| Formula | Space group | Case | Functional | Theoretical bandgap energy [eV] |
|---|---|---|---|---|
| KO3RbSn2 | R-3m | +1% biaxial strain in (0001), no Poisson relaxation | GGA-PBE | 1.06 |
| Al2CHf4N | P-3m1 | +1.5% biaxial strain in (0001), no Poisson relaxation | LDA | 0.00 |